DFT results

Compound	Symmetry	System	Method	Remark	Defect formation enthalpy ΔH_f [eV]
Heusler NbNi2Sn	-	neutral vacant Nb site, 32-atom supercell, elemental reference states	r²SCAN	-	0.3
Zr4InGeN2	P-6m2	neutral native N interstitial, 32-atom supercell, elemental reference states	GGA-PBEsol	-	0.2
MgHfPt2Sb2	Fdd2	neutral Mg-on-Pt antisite, 24-atom supercell, elemental reference states	PET-OMAD-S (machine-learned potential)	-	3.5
Sc2InAl3N6	P-3m1	neutral In-on-Sc antisite, 48-atom supercell, elemental reference states	r²SCAN	-	4.9
Ga3Al3As4Sb2	Pmm2	neutral native Ga interstitial, 24-atom supercell, elemental reference states	GGA-PBEsol	-	1.8
Ba3InSe4Cl	I4/mcm	neutral Ba vacancy (9-fold site), 36-atom cell, from the pure elements	PET-OMat-S (machine-learned potential)	-	5.5
Mg2InAl3O8	C2/m	neutral Al vacancy (4-fold site), 28-atom cell, from the pure elements	HSE	doubtful: it includes the strain energy of another functional's geometry	12.9
TiZrCN	R3m	neutral vacant Ti site, 28-atom supercell, elemental reference states	WC	doubtful: it includes the strain energy of another functional's geometry	6.4
Y8CSe3S4	R-3m	neutral vacant Y site (next to 3 S and 3 Se), 32-atom supercell, elemental reference states	r²SCAN	-	1.2
Rb2TeBr4I2	I4/m	neutral vacant Te site, 36-atom supercell, elemental reference states	GGA-PBEsol	-	2.0
Hf6PtTe2	P31m	neutral Te vacancy, 27-atom cell, from the pure elements	GGA-PBEsol	-	3.8
K2H2VOF5	C2/c	neutral vacant O site, 44-atom supercell, elemental reference states	r²SCAN	-	3.9